Crystal & Case & Theory & Remark & Result \\
\hline
α-cristobalite SiO2(101) with 4.9 F per nm² & etch step (*O)2SiF2 + HF(g) + NH3(g) → (*O)SiF3 + *OH + NH3(g) (HF breaking the Si-O back bond, with NH3 as the proton's relay; once the site has reacted with 1 HF), 1.63 nm² cell & HSE06-D3(BJ)//r2SCAN+rVV10 & r2SCAN+rVV10 missed its lab check on barriers; a barrierless path may exist; a higher saddle may lie on the way; the saddle covers only a later part of the step; the saddle covers only part of the step & backward activation energy E$_a$,b (adsorbed products as reference) 0.18 eV \\
Si(111) with every top Si atom bearing a single H & etch step OH(g) → OH (on its neighbour Si and a further Si), with the surface's Si-Si parted (the first reaction of OH• near the Si-Si back bond of (*Si)2Si(OH)2; once the site has reacted with 1 H2O), lateral cell area of 1.15 nm² & HSE06-D3(BJ)//r2SCAN+rVV10 with a CCSD(T) cluster correction & this method missed its lab check on barriers; a barrierless path may exist; a lower path may exist; another bond may react more easily; its electronic state is in doubt; semilocal DFT tends to lower or remove radicals' barriers & E$_a$,rev (from an intermediate) 0.07 eV \\